* zinc-blende SiGe (F$\bar{4}$3m), phosphorus atom occupying a germanium lattice site next to a silicon-site vacancy, ordered compound, not a random alloy, M$_{tot}$(q = +1) = 0 μB, M$_{tot}$(q = 0) = 1 μB: DFT (r2SCAN) (remark: one charge would lose its carrier to a band; this method missed its lab check) charge-state transition level (0/+) referenced to the VBM -0.02 eV, charge-state transition level (0/+) under the CBM 0.79 eV